DFT results

With RPBE, we obtain for P diffusion along the Σ9 (221)[1-10] symmetric tilt grain boundary in fcc Rh (remark: the same calculation in r2SCAN missed its lab check) an E_seg relative to the most stable bulk Rh site (negative = bound) of -1.68 eV.